Computed values

Formula & Method & Formation energy [eV per atom] \\
\hline
trigonal SrGe2 & B3LYP & -0.53 \\